1. reaction Ir(Me-amd)* + H* → Ir* + HMe-amd* on Al/Ir-terminated IrAl(110), HMe-amd: N,N'-dimethylacetamidine, Me-amd: N,N'-dimethylacetamidinate: RPBE//rev-vdW-DF2 barrier height from the separately adsorbed reactants 1.69 eV
2. gas-phase reaction SiH2(OMe2) → SiH2 + Me2O: PBE0-D3(BJ) r(Si-O), leaving ligand, reactant geometry 1.991 Å, Σ(Wiberg-Mayer bond orders) to the leaving ligand 0.43, compliance-based force constant of the bond that breaks 91 N/m, net Bader charge on the leaving group in the reactant -0.01 e, De to unrelaxed fragments 104 kJ mol⁻¹